Calculated properties

formula  method  remark  minimum energy thermochemically required for the reaction at 0 K [eV]
gas-phase dissociative ionization e⁻ + Sc(OMe)3 → Sc(OMe)2⁺ + OCH3 + 2 e⁻  PBE0-D3(BJ)//ωB97X-D3(BJ)  not checked against measurements  10.36
gas-phase dissociative electron attachment e⁻ + YCl3(SMe2) → YCl3⁻ + Me2S  PBE0-D3(BJ)//ωB97X-D3(BJ)  not checked against measurements  -0.24